Calculated properties

1. Ba2Au6Tl3In3 (No. 6): DFT-r2SCAN mean distance from In to its 7 nearest neighbours 3.004 Å, mean distance from Tl to its 7 nearest neighbours 3.050 Å